compound, space group, case, functional, remark, substitution energy [eV]
double perovskite CoCa2TeO6, -, "Sr_Ca center, substituted fraction x = 1/8", HSE06, doubtful: it includes the strain energy of another functional's geometry, 0.29
tetragonal Ga6Zn2Ba, #123, "Ge_Ga center (10-fold site), substituted fraction x = 1/24", LDA, doubtful: it includes the strain energy of another functional's geometry, 0.36
tetragonal RhCs4O4, #87, "N_O center, substituted fraction x = 1/16", SevenNet-0+D3(BJ) (machine-learned potential), not the ground state, 3.78
tetragonal GaZnTiZr, #119, "Nb_Zr center, substituted fraction x = 1/8", r2SCAN+SOC, doubtful: it includes the strain energy of another functional's geometry, 0.34